Calculated properties

According to HSE06, the (010) surface of silver zinc gallium selenide (AgZnGaSe3) [No. 8] (4.0 Å thick) has a valence band maximum below the vacuum level of 6.2 eV.

At the PBEsol level, a film, in (11-20) orientation, of potassium copper cobalt hydride (K2CuCoH6) (thickness t ≈ 11 Å (ordered-cell indices), Br substitution at the outermost H sites) shows a valence band maximum below the vacuum level of 5.4 eV.

At the TM level, the (100) surface of KLiS [P4/nmm] (17.1 Å film) shows a valence band maximum below the vacuum level of 4.1 eV.

According to HISS, the (101) surface of BaMg2Bi2 intermetallic [No. 139] (13.2 Å thick) has a valence band maximum below the vacuum level of 4.8 eV.

According to HSE06, the (100) surface of BeZn4Se3Te2 [No. 44] (6.1 Å thick) has a valence band maximum below the vacuum level of 5.8 eV.

At the r²SCAN+D3(BJ) level, an isolated sheet of ordered GaSe0.75S0.25 [No. 8] (layer count 2) (remark: doubtful) shows a valence band maximum below the vacuum level of 5.9 eV.

According to TASK, an isolated sheet of MoSTe [No. 44] (layer count 1) has a valence band maximum below the vacuum level of 5.1 eV.

According to r²SCAN+D3(BJ)-ATM, an isolated sheet of InSbSe3 [No. 156] (layer count 1) (remark: doubtful) has a valence band maximum below the vacuum level of 5.5 eV.

According to PBEsol, the (11-20) surface of cesium scandium cadmium chloride (CsScCdCl6) [No. 149] (10.0 Å thick) has a valence band maximum below the vacuum level of 7.3 eV.

At the PBEsol+D3 level, the (010) surface of InGaPSb [Cm] (8.5 Å film) shows a valence band maximum below the vacuum level of 4.9 eV.

At the HISS level, the (11-20) surface of Pb2SnSTe2 [No. 156] (8.8 Å thick) shows a valence band maximum below the vacuum level of 5.1 eV.

At the r²SCAN+D3(BJ) level, an isolated sheet of H3CdSI3 [No. 1] (layer count 2) (remark: doubtful) shows a valence band maximum below the vacuum level of 5.5 eV.

At the PBEsol level, the (111) surface of C [No. 227] (slab thickness 8.2 Å, H-passivated) shows a valence band maximum below the vacuum level of 3.7 eV.

At the HISS+SOC level, the (001) surface of lutetium telluride (Lu2Te3) [No. 70] (6.3 Å thick) shows a valence band maximum below the vacuum level of 5.3 eV.

At the N12-SX level, a sheet of CdSn2S3 [Imm2] (1 layer) (remark: doubtful: this k-mesh is coarse for a metal) shows a valence band maximum below the vacuum level of 4.7 eV.

At the HSE06 level, the (100) surface of strontium indium oxide (Sr2In2O5) [No. 12] (14.4 Å thick) shows a valence band maximum below the vacuum level of 4.7 eV.

At the PBEsol level, the (0001) surface of hexagonal K3Bi [P63/mmc] (16.3 Å film) shows a valence band maximum below the vacuum level of 2.4 eV.

At the HSE06 level, the (010) surface of potassium sodium thallium oxide (KNaTl2O2) [No. 8] (7.1 Å thick) shows a valence band maximum below the vacuum level of 4.2 eV.

According to r²SCAN, iodine at the bromine position (I_Br) (next to 2 Lu) in a sheet of LuScS2Br2 (1 out of 12) (remark: doubtful) has a valence band maximum below the vacuum level of 7.0 eV.

According to PBEsol, a film, in (100) orientation, of bismuth aluminum oxide (BiAlO3) (thickness t ≈ 8 Å (ordered-cell indices), Y substitution at the outermost Bi sites) has a valence band maximum below the vacuum level of 6.0 eV.

According to LDA, the (010) surface of Pb5S2SeTe2 [No. 44] (6.2 Å thick) has a valence band maximum below the vacuum level of 4.7 eV.

At the PBEsol level, the (11-20) surface of KNaPH [P3m1] (12.4 Å film) shows a valence band maximum below the vacuum level of 2.9 eV.

At the r²SCAN+D3(BJ) level, the (11-20) surface of InAl3P3Sb [R3m] (4.1 Å film) shows a valence band maximum below the vacuum level of 5.8 eV.

At the HISS level, an isolated sheet of WSSe [No. 6] (layer count 1) shows a valence band maximum below the vacuum level of 5.9 eV.

At the HSE06 level, the (010) surface of potassium beryllium oxide (K2BeO2) [No. 14] (8.6 Å thick) shows a valence band maximum below the vacuum level of 4.2 eV.

According to LDA, the (100) surface of MgAg2GeSe4 [I-4] (5.9 Å film) has a valence band maximum below the vacuum level of 5.8 eV.

At the r²SCAN level, the (11-20) surface of magnesium platinum oxide (MgPtO3) [No. 161] (7.7 Å thick) shows a valence band maximum below the vacuum level of 6.3 eV.

At the r²SCAN level, the (010) surface of Ba2SiO2S2 [P21/m] (15.1 Å film) shows a valence band maximum below the vacuum level of 5.6 eV.

According to HISS, an isolated sheet of indium zirconium iodide (In2ZrI6) [No. 148] (layer count 2) has a valence band maximum below the vacuum level of 6.2 eV.

According to LDA, an isolated sheet of orthorhombic SiAs2 (layer count 3) has a valence band maximum below the vacuum level of 5.1 eV.

At the HSE12 level, the (100) surface of Zn6S5Se [No. 5] (5.7 Å thick) shows a valence band maximum below the vacuum level of 6.7 eV.

According to PBEsol, the (100) surface of Zn5S2Te3 [I-4m2] (8.2 Å film) has a valence band maximum below the vacuum level of 5.1 eV.